Experiment gives Al2O3 (R-3c) a mean surface energy of 1 J/m² (from equilibrium with liquid nickel, sessile drop). Within DFT (r2SCAN), the (01-12) facet of α-Al2O3 is found to have a surface energy of 1.9 J/m2.